Computed values

Task: estimate the GGA-PBEsol result for InGaAl4N3P3 in Cm.
Answer: bulk elastic modulus 118 GPa

Q: What does r²SCAN give for LaInSi2 in P-3m1, trigonal (-4.5% biaxial strain in the (11-20) plane, other dimensions held)?
A: The mean nearest-neighbour distance is 2.623 Å, the shortest Si–neighbor distance in the first coordination shell is 2.383 Å and the maximum first-shell bond length around silicon is 3.076 Å.

Q: What does PET-OMAD-S (machine-learned potential) give for CaSn3Te4 in Pm-3m, cubic?
A: The ΔEf is -0.63 eV atom⁻¹.

Task: estimate the rVV10 result for Ta2WNb3 in Amm2, orthorhombic.
Answer: DOS within ~0.2 eV of EF 1.180 states/eV per atom

Task: estimate the SevenNet-0 (machine-learned potential) result for BaSeI in Immm.
Answer: ΔEf -1.71 eV atom⁻¹

Q: What does HSE06 give for ordered Cd0.75Zn0.25S in R3m, rhombohedral?
A: The theoretical lowest direct band-gap energy E_dir is 2.317 eV.

Task: estimate the PET-OMAD-S+D3(BJ) (machine-learned potential) result for AuSeBr in P-1, triclinic.
Answer: highest zone-center phonon frequency of the computed cell 255.3 1/cm

Task: estimate the RS-DDH result for Fr2TlInBr6 in Fm-3m, cubic.
Answer: theoretical band-gap energy 3.26 eV

Task: estimate the DD-r2SCANH result for SrCuAgGeS3Se in P1, triclinic.
Answer: theoretical lowest direct band-gap energy E_dir 1.518 eV

Q: What does r²SCAN give for Mg6AgSn in P4/mmm, tetragonal (on the lattice of Mg6InSn)?
A: The mean nearest-neighbour distance is 3.104 Å and the average distance from the Ag site to its 12 nearest neighbors is 3.109 Å.

Task: estimate the PET-MAD-S 1.6 (machine-learned potential) result for ordered Ga0.75Al0.25P in R3m, rhombohedral (-1.6% uniaxial strain along [0001]).
Answer: strain energy 2.384 meV/atom and σ_uniaxial (tensile > 0) -2.415 GPa

Q: What does HSE06 give for VGaCo2 in P4/mmm, tetragonal?
A: The theoretical band-gap energy is 0.00 eV.